Within r2SCAN, the Ti-Pt-Ga compound TiPtGa (P63/mmc, No. 194) is found to have an energy of the lowest plasmon mode of 15.47 eV. the La-Au-Zn compound La2AuZn3 (Fmmm, No. 69) was studied in r2SCAN, where its zz component of the Au electric-field-gradient tensor in its principal axis system equals 41.1 ×10²¹ V/m², its electric field gradient asymmetry η at the gold nucleus equals 0.12, its magnitude of the Au quadrupole coupling constant equals 544 MHz and its position of the highest-frequency peak in the gold NQR spectrum equals 273 MHz.